DFT results

O interstitial in amorphous In-Ga-Zn-O (In:Ga:Zn = 2:1:3), at a site where it rests at charge 0 as a peroxide ion, with O bonded to Zn at 1.99 Å, Zn at 2.01 Å, Zn at 2.41 Å, and O bonded to Zn at 2.05 Å, Zn at 2.18 Å, In at 2.27 Å; DD-PBE0 (remark: a learned potential made the glass; not checked against measurements, and a related check on crystals missed; a single hole may be bound too weakly; one site in one model; includes a lasting rearrangement of the glass); effective two-electron correlation energy (U_eff): -0.56 eV
low-density non-crystalline InGaZnO₄ (mass density 4.75 g/cm³), Zn atom (neighbours O at 1.86, 1.95, 1.99 and 2.15 Å; nearest metal In at 2.77 Å; 4.16 Å from the defect) at an O vacancy holding one H (charge 0; as H on metal; the missing O was bonded to 2 In and 1 Ga; nearest metals Ga at 1.7 Å, In at 1.9 Å, Ga at 3.3 Å, In at 3.4 Å and Zn at 3.7 Å); DFT (r2SCAN) (remark: a learned potential made the glass; this form is never the stable one in HSE06); s-like net spin within the atom's PAW radius: 0.001 electrons; np↑ − np↓ within the atomic PAW sphere: 0.000 electrons; on-site d spin population (PAW sphere): 0.000 electrons
dissociation of adsorbed NH₂NH into adsorbed NHNH and H on Ru(10-15); RPBE//rev-vdW-DF2 (remark: not checked against measurements); reaction energy with each species adsorbed separately: -0.30 eV
HF₂⁻-induced splitting of the Si–Si linkage in Si(SiH₃)₂(OH)-SiH₃ (a molecular model of silicon) in water with NH₄⁺ present, 3 additional explicit water molecules, 1 M preassociated etchant, associative pathway; LC-ωPBE-D3(BJ)/SMD//B3LYP-D4 (remark: this method missed its lab check); G_rel of the reactant complex (RC) at 25 °C, with the infinitely separated reactants set to zero: 24.2 kJ/mol; Gibbs energy of activation Δ‡G for TS1 measured from the isolated reactants (formation of the Si-F bond, 25 °C): 67.5 kJ/mol; ΔGIM relative to the sum of the isolated reactants (adduct intermediate, T = 25 °C): 35.0 kJ/mol; TS2 free energy referenced to the infinitely separated reactants (Si–Si bond rupture and H transfer, 25 °C): 105.4 kJ/mol; Gibbs free energy change from the separated reactants to the product complex at 25 °C: -62.0 kJ/mol
3C-SiC, Pd dopant on a C site, using elemental reference phases for the atomic chemical potentials; r²SCAN with HSE06 band edges (remark: not converged with the cell's size; not checked against measurements); formation energy ΔEf with the Fermi level at the center of the bandgap: 3.53 eV; lowest-formation-energy charge state at midgap: 2 e
HfCl₄ on an initially clean (110) surface of RuO₂, non-dissociative adsorption, θ = 0.85 nm⁻²; r²SCAN+rVV10 (remark: partly dissociated, with a bond stretched by over 18%; the slab's magnetism is unchecked; the slab's magnetism is probably much exaggerated); net Bader charge of the adsorbate: 0.20 e; Φ(with adsorbate) − Φ(without adsorbate): 1.23 eV; magnitude of the net Hirshfeld spin moment on the adsorbate: 0.07 Bohr magnetons
5-atom gold cluster on the (111) surface of platinum, unreacted with the surface; DFT-PBEsol (remark: the same calculation in r2SCAN+rVV10 missed its lab check; a larger cell may hold a lower, longer shape); energy of the heaped or upright form less the flat-lying form: 0.44 eV
SbI₃(cr), R-3 phase, molecular solid, 2 formula units in each primitive cell; rev-vdW-DF2 (remark: the crystal's bond lengths may be wrong, to judge by measurements); average length of the Sb–I bonds: 3.030 Å; minimum intermolecular I–Sb distance: 3.07 Å; shortest intermolecular Sb···Sb distance: 4.31 Å; shortest intermolecular I···I distance: 4.17 Å
TS2 (aqueous Si–Ge cleavage by HF₂⁻, Si(OH)₃-GeH₃ cluster model of SiGe), 3 further explicit waters, etchant at 1 mol/L, associative path; at this point: Si-Ge breaks and H transfer; ωB97M-V/SMD//B3LYP-D4; Si–Ge(leaving group) Wiberg bond index: 0.30; charge of the central Si in Knizia's intrinsic atomic orbital scheme: 1.88 e; intrinsic atomic orbital (IAO) charge of the departing germanium: -0.33 e
Nb₃Si₂ (P4/mbm, #127), r2SCAN-relaxed structure; r²SCAN + Boltzmann transport with a constant mean free path (remark: this method missed its lab check); ordinary Hall effect (OHE) coefficient in a weak a-axis magnetic field at 295 K (negative for electrons): -1.59 ×10⁻¹⁰ m³/C; low-field ordinary Hall coefficient RH at 295 K for B ∥ c: -3.78 ×10⁻¹⁰ m³/C; directional mean of the ordinary Hall coefficient for ωcτ ≪ 1 at 295 K (RH < 0 for electrons): -2.32 ×10⁻¹⁰ m³/C
Al(Me-amd)(C₂H₅)₂ on the Al/Sc-terminated Al₃Sc(111) surface, Me-amd: N,N'-dimethylacetamidinate; detailed balance with unit sticking on rev-vdW-DF2 (remark: this method missed its lab check on binding energies); log10 of the desorption rate constant in s⁻¹ at 200 °C: 6.4; log10 of the desorption rate constant in s⁻¹ at 300 °C: 8.9; log10 of the desorption rate constant in s⁻¹ at 400 °C: 10.7
Al(N(CH3)2)3 adsorbed on Al-terminated Al3Ti(110); detailed balance with unit sticking on rev-vdW-DF2 (remark: this method missed its lab check on binding energies); log10 of the desorption rate constant in s⁻¹ at 200 °C: -8.0; log10 of the desorption rate constant in s⁻¹ at 300 °C: -3.2; log10 of the desorption rate constant in s⁻¹ at 400 °C: 0.2
the gas-phase reaction La(NiPr2)3 → LaH(NiPr2)2 + iPrN=CMe2; transition-state theory on ωB97M(2)//PBE0-D3(BJ) (remark: not checked against measurements; the saddle lies below the separated products); log10 of the first-order rate coefficient at the high-pressure limit, in s⁻¹, at 200 °C: 0.8; log10 of the first-order rate coefficient at the high-pressure limit, in s⁻¹, at 300 °C: 4.4; log10 of the first-order rate coefficient at the high-pressure limit, in s⁻¹, at 400 °C: 5.9
HfZrO4 (Pc), interstitial H, polar orthorhombic phase, Hf and Zr in alternate (001) planes, charge 0, spin 1/2, about C1 symmetry, nucleus: Zr with 7 O at 2.10 to 2.29 Å and 1 H at 2.56 Å, with the most spin; PBEsol on HSE06 geometries (remark: hardly checked against measurements for such a metal; this charge is never the stable one; the orbital term is left out, and may be large; the isotropic part lacks core polarization); anisotropic component (A∥ − A_iso)/2 of the ⁹¹Zr hyperfine tensor: -14.9 MHz
interstitial K in amorphous Ti₃₇Al₂₇C₃₆, atom relaxed after insertion at the largest voids, unweighted mean over sites; DFT (r2SCAN) (remark: not checked against measurements; a learned potential made the glass; the glass settled further at some sites); solution energy with bulk potassium as the reference state: 2.91 eV
polar orthorhombic (Pca21) HfO2 with Sc on 6.25% of the cation sites, compensating vacancies on 1.56% of the O sites and uncompensated vacancies on 3.12% of the O sites, stress-free, one quasi-random Hf30Sc2O61 cell, uniform polarization reversal through the tetragonal structure; r²SCAN+rVV10; mean anion–cation relative displacement: 0.556 Å; effective charge of an anion over its travel: -1.94 e
Ge–H bond-breaking reaction of GeF₃-H with HF in water, associative pathway, 3 additional explicit waters, etchant concentration 1 mol/L; PBE0-D3(BJ)/SMD//B3LYP-D4 (remark: this method missed its lab check; no saddle was found, so a constrained structure stands in for it); Gibbs energy of activation Δ‡G for TS1 measured from the isolated reactants (formation of the Ge-O bond, 25 °C): 33.6 kJ/mol
N-decorated O vacancy near the interface of amorphous HfO₂ on amorphous In₃GaZn₂O₈, distance from interface 1 into the amorphous In₃GaZn₂O₈: 2.9 Å; TASK (remark: one site in one model; one charge is only metastable; the glass itself may hold the carrier; includes a wider rearrangement of the stack; its depth differs with its charge; the same calculation in HSE06 missed its lab check); (+4/+3) charge transition level above the VBM of amorphous In₃GaZn₂O₈: -0.10 eV
reaction MoHCp2* → MoH(Cp)* + (Cp)* on Si-terminated tetragonal MoSi2(112); optB88-vdW//rev-vdW-DF2 (remark: the same calculation in rev-vdW-DF2 missed its lab check); activation barrier relative to the adsorbed reactant: 1.03 eV
2×1-reconstructed Ge(001), otherwise H-terminated, reaction Cl* + H* → HCl(g) (recombinative desorption) at neighbouring atoms of two dimers in one row (Ge-Cl and Ge-H), 2.56 nm² surface cell; rev-vdW-DF2//r²SCAN+rVV10 (remark: not checked against measurements); reaction energy ΔEr to the isolated products: 1.92 eV
a-InGaZnO (In:Ga:Zn = 1:2:1), O atom (bonded to 1 In, 1 Ga and 1 Zn; 2.92 Å from the defect) at an O vacancy holding one H (charge -1; as H on metal; the missing O was bonded to 1 Ga and 3 Zn; nearest metals Zn at 1.7 Å, Zn at 1.8 Å, Zn at 2.3 Å, Ga at 2.8 Å and In at 3.5 Å); LAK on r²SCAN geometries (remark: such values missed their lab check; a learned potential made the glass; metals trap two of the electrons, and in HSE06 such forms are almost never as stable as charge +1); NQCC C_Q for ¹⁷O: 4.98 MHz
surface reaction cyclo[C(CH₂CH₃)CH₂CH₂CH₂CH](ads) → cyclo[C(CH₂CH₃)CH₂CH₂CHCH](ads) + H(ads) on Ir(111); harmonic transition-state theory on RPBE//rev-vdW-DF2 (remark: the reactant is unbound in this method, so this means little); log₁₀ of the forward rate constant kf (s⁻¹) at 200 °C: 8.7; log₁₀ of the forward rate constant kf (s⁻¹) at 300 °C: 9.5; log₁₀ of the forward rate constant kf (s⁻¹) at 400 °C: 10.1
N segregated at the Σ5 (310)[001] symmetric tilt grain boundary in fcc Cu, solute coverage of one atom per 0.81 nm²; DFT-PBEsol (remark: only its sign in r2SCAN was checked against measurements); Rice-Wang change in work of separation per solute atom, solute at its most stable site on either fracture surface (negative if embrittling): -0.58 eV
Ti substituting for Ni at the Σ3 (112)[1-10] symmetric tilt grain boundary in CsCl-type NiAl, 2.49 solute atoms per nm²; PBEsol + Landauer transport (remark: the same calculation in r2SCAN missed its lab check on pure metals' clean boundaries; may not be converged); added area-specific resistance vs. the undoped boundary: 0.385 fΩ m²; ASR (area-specific resistance): 0.666 fΩ m²; mean electron reflection probability: 41.2 %; Landauer conductance divided by cross-sectional area: 0.6181 ×10¹⁵ S/m²